DFT results

formula & symmetry & case & functional & result & experimental value \\
\hline
AlV$_{2}$F$_{12}$ & P2$_{1}$, monoclinic & - & r2SCAN+U+rVV10 & volume 11.6 Å³/atom & - \\
Cr2IrNb3O12 & I41md & - & r2SCAN+U & volume 11.1 Å³/atom & - \\
rock-salt TaC & Fm-3m & - & r2SCAN & mean surface energy of the equilibrium shape 1.68 J/m²; share of the equilibrium shape on its main form of face 100 %; flatness of the equilibrium shape 1; elongation of the equilibrium shape 1; formation energy of a 5 nm particle -0.514 eV per atom & TaC (phase not stated): mean surface energy = 1.29 J/m² (1373 K) \\
Zr$_{10}$InGa$_{3}$C$_{6}$Sb & P3m1, trigonal & - & PBEsol & shear modulus 87 GPa; Young's modulus 216 GPa & - \\
Rh3Ga4 & P4/mmm & (101) surface & r2SCAN+rVV10 & surface energy 1.55 J/m2 & - \\
NaCa3RuO6 & R-3c & - & HSE06 & calculated least direct gap 2.86 eV & - \\
Ti$_{2}$Te$_{3}$S & C2/m, monoclinic & - & r2SCAN+rVV10 & net magnetic moment 0.00 μB/atom & - \\
CsTh6Al7Ge2Si9 & P-6m2 & - & r2SCAN & shear modulus 43 GPa; Young's modulus 109 GPa & - \\
ZrTaCo$_{4}$ & F$\bar{4}$3m, cubic & (210) face & r2SCAN & work function 3.98 eV & - \\
HfIr & Cmcm, orthorhombic & - & r2SCAN & bulk modulus 215 GPa & - \\
Ba2LaReO6 & C2/m & - & r2SCAN & net magnetic moment 0.00 μB/atom & - \\
Ti2NbO6 & P42/mnm & - & r2SCAN+U & largest atomic moment 0.33 μB; magnetisation 0.12 T; size of the spin polarisation at Fermi level 100 %; lead of parallel spins over the best other order 23 meV per magnetic atom & - \\
Ba$_{13}$Ta$_{16}$O$_{48}$ & P4/mmm, tetragonal & neutral oxygen vacancy defect, O-rich limit & r2SCAN & formation energy 6.93 eV & - \\
Be2GaPN4 & I-42m & (001) surface & r2SCAN & surface energy 2.71 J/m2 & - \\
Hf2SnN MAX phase & P63/mmc & (10-13) surface & r2SCAN & surface energy 1.36 J/m2 & - \\
CaPbBi$_{2}$Mn$_{4}$Al$_{2}$O$_{16}$ & Pm, monoclinic & - & r2SCAN+rVV10 & volume 12.0 Å³/atom & - \\